Computed values

DFT-PBEsol predicts that cesium hexafluorobromate(V) (CsBrF6) (R-3m) has a calculated energy gap of 3.84 eV.
DFT-r2SCAN predicts that LaYAl2O6 (Imm2) (remark: doubtful) has a directionally averaged hole effective mass (harmonic mean) of 1.066 m_e.